{"formula": "Pd₃Co₂In₂", "sg": "C2/m, No. 12", "case": "biaxially strained by +1.5% in the (100) plane", "xc": "MVS", "net magnetic moment [μB per atom]": 0.56}
{"formula": "In₃Ga₃NSb₅", "sg": "Pmm2, No. 25", "xc": "PBEsol", "density of states within about 0.4 eV of the Fermi level [states/eV per atom]": 0.447}